{"compound": "bare Si0.5Ge0.5(100), with buckled dimers (p(2×2))", "system": "surface Ge atom (bonded to 2 Si and Ge, and to Ru of the adsorbate; 0.7 Å below the adsorbate-free surface's top heavy atom) beside intact adsorbed Ru(EtCp)2, coverage 0.82 per nm²", "method": "r2SCAN+rVV10", "remark": "one random arrangement of the alloy; partly dissociated, with a bond stretched by over 18%", "shortest Ge-Si bond distance [Å]": 2.40, "largest bonded Ge–Si distance [Å]": 2.44, "length of the Ge–Ge bond [Å]": 2.41, "length of the Ge-Ru bond to the adsorbed species [Å]": 2.46}